Simulation summary

| compound | case | method | remark | result |
|---|---|---|---|---|
| 2H-MoS2 (P63/mmc) with Ta on 2% of the Mo sites (3.7×10²⁰ cm⁻³) | bulk layered crystal, periodic array of neutral dopants, at the undoped r2SCAN+rVV10 lattice, no spin-orbit coupling | TASK on r²SCAN+rVV10 geometries | not checked against measurements | energy difference between the valence band edge and the Fermi level (Ev − EF) 0.231 eV; EC − EF 1.425 eV |
| arsenic-doped 2H-WS2 (P63/mmc) at a doping level of 5.7×10²⁰ atoms/cm³ (1.56% S-site substitution) | bulk layered compound, periodic impurities in the neutral charge state, lattice vectors from r2SCAN+rVV10 before doping, SOC off | TASK on r²SCAN+rVV10 geometries | not checked against measurements | VBM position above EF in the charged, jellium-compensated undoped cell with the same hole count 0.371 eV |
| In-doped SiGe (F-43m, 6.25% of Ge sites substituted, 1.5×10²¹ cm⁻³) | atomically ordered alloy, neutral dopants on a regular lattice, r2SCAN cell of the dopant-free crystal, SOC off | LAK on r²SCAN geometries | not checked against measurements | Fermi level depth below the valence band maximum (undoped host, rigid-band approximation, same hole concentration) 0.442 eV; N(EF) of the undoped host with rigid bands at the same hole concentration 5.6e+21 per eV per cm³ |
| Tl-doped SiGe (F-43m, 6.25% of Si sites substituted, 1.5×10²¹ cm⁻³) | atomically ordered alloy, neutral dopants on a regular lattice, r2SCAN cell of the dopant-free crystal, SOC off | HSE06 on r²SCAN geometries | not checked against measurements | VBM position above EF in the charged, jellium-compensated undoped cell with the same hole count 0.450 eV |
| InP (F-43m) with Cd on 3.7% of the In sites (7.3×10²⁰ cm⁻³) | periodic array of neutral dopants, at the undoped r2SCAN+rVV10 lattice, no spin-orbit coupling | r2SCAN | not checked against measurements | energy difference between the valence band edge and the Fermi level (Ev − EF) 0.192 eV; EC − EF 1.233 eV |
| Mg-substituted GaN (P63mc, Ga-site dopant fraction 6.25%, dopant concentration 2.7×10²¹ cm⁻³) | periodic charge-neutral doping, pristine r2SCAN lattice constants, SOC not included | HSE06 on r²SCAN geometries | not checked against measurements | VBM position above EF in the charged, jellium-compensated undoped cell with the same hole count 0.311 eV |
| Ge:In (Fd-3m, [In] = 3.4×10²⁰ cm⁻³, 0.781% of Ge sites) | periodic charge-neutral doping, pristine r2SCAN lattice constants, SOC not included, using the L-valley conduction band edge | r2SCAN | not checked against measurements | VBM position above EF in the charged, jellium-compensated undoped cell with the same hole count 0.214 eV |
| Mg-substituted GaN (P63mc, Ga-site dopant fraction 2.78%, dopant concentration 1.2×10²¹ cm⁻³) | periodic charge-neutral doping, pristine r2SCAN lattice constants, SOC not included | HSE06 on r²SCAN geometries | not checked against measurements | energy difference between the valence band edge and the Fermi level (Ev − EF) 0.157 eV; EC − EF 3.318 eV |
| Ga-doped Si3Ge (P-4m2, 1.5×10²¹ cm⁻³, 4.17% of Si sites substituted) | ordered alloy, periodic array of neutral dopants, site beside 2 Si and 2 Ge, at the undoped r2SCAN lattice, site symmetry mm2, no spin-orbit coupling | TASK on r²SCAN geometries | not checked against measurements; another form is close in energy, and other methods may prefer it | energy difference between the valence band edge and the Fermi level (Ev − EF) 0.449 eV; EC − EF 1.109 eV |
| P63mc 4H-SiC with 0.781% substitution of Si by Al (3.8×10²⁰ cm⁻³) | ordered array of neutral impurities on hexagonal (h) sites, 4 nearest-neighbor C, pure host's r2SCAN lattice, local symmetry 3m, spin-orbit coupling neglected | LAK on r²SCAN geometries | not checked against measurements; another form is close in energy, and other methods may prefer it | VBM position above EF in the charged, jellium-compensated undoped cell with the same hole count 0.087 eV |
| GaAs (space group F-43m) doped with 6.9×10²⁰ cm⁻³ Cd occupying 3.12% of the Ga sublattice | periodic charge-neutral doping, pristine r2SCAN lattice constants, SOC not included | HSE06 on r²SCAN geometries | not checked against measurements | energy difference between the valence band edge and the Fermi level (Ev − EF) 0.217 eV; EC − EF 1.450 eV |
| 2H-WS2 (P63/mmc) with V on 4.17% of the W sites (7.7×10²⁰ cm⁻³) | bulk layered crystal, periodic array of neutral dopants, at the undoped r2SCAN+rVV10 lattice, no spin-orbit coupling | r²SCAN on r²SCAN+rVV10 geometries | not checked against measurements | energy difference between the valence band edge and the Fermi level (Ev − EF) 0.390 eV; EC − EF 1.485 eV |
| 3C-SiC (F-43m) with Al on 3.12% of the Si sites (1.5×10²¹ cm⁻³) | periodic array of neutral dopants, at the undoped r2SCAN lattice, no spin-orbit coupling | HSE06 on r²SCAN geometries | not checked against measurements | Fermi level depth below the valence band maximum (undoped host, rigid-band approximation, same hole concentration) 0.164 eV; N(EF) of the undoped host with rigid bands at the same hole concentration 1.3e+22 per eV per cm³ |
| SiGe (space group F-43m) doped with 3.7×10²⁰ cm⁻³ Al occupying 1.56% of the Si sublattice | atomically ordered alloy, neutral dopants on a regular lattice, r2SCAN cell of the dopant-free crystal, SOC off | r2SCAN | not checked against measurements | energy difference between the valence band edge and the Fermi level (Ev − EF) 0.185 eV; EC − EF 0.924 eV |
| 2H-WS2 (P63/mmc) with N on 2.08% of the S sites (7.7×10²⁰ cm⁻³) | bulk layered crystal, periodic array of neutral dopants, at the undoped r2SCAN+rVV10 lattice, no spin-orbit coupling | LAK on r²SCAN+rVV10 geometries | not checked against measurements | VBM position above EF in the charged, jellium-compensated undoped cell with the same hole count 0.437 eV |
| GaAs (F-43m) with Zn on 1.56% of the Ga sites (3.4×10²⁰ cm⁻³) | periodic array of neutral dopants, at the undoped r2SCAN lattice, no spin-orbit coupling | TASK on r²SCAN geometries | not checked against measurements | Fermi level depth below the valence band maximum (undoped host, rigid-band approximation, same hole concentration) 0.151 eV; N(EF) of the undoped host with rigid bands at the same hole concentration 3.5e+21 per eV per cm³ |